## diamond cubic silicon, substitutional Bi neighboring substitutional C (Bi(Si)–C(Si)), spin-polarized, total moment 1 μB at charge state 0 and 0 μB at charge state -1
DD-r2SCAN + one-dimensional multiphonon theory with HSE06 coupling results
remark: from an extrapolated curve; such values missed their lab check badly, and real capture can be far faster
σ_n(T = 300 K) for direct multiphonon capture of an electron at a defect of charge 0: 4.7e-14 cm²

## reaction NiCp(NO)* → Ni(Cp)* + NO* on Ni/Si-terminated NiSi(111) precovered with 2.6 Si per nm², supercell area of 1.16 nm²
harmonic transition-state theory on rev-vdW-DF2 results
remark: this method missed its lab check on clean surfaces' barriers; an adsorbed state may be short-lived; may be too fast, as any rise to the separated fragments isn't counted
200 °C forward rate constant, log10(k/s⁻¹): 10.4
300 °C forward rate constant, log10(k/s⁻¹): 10.8
400 °C forward rate constant, log10(k/s⁻¹): 11.1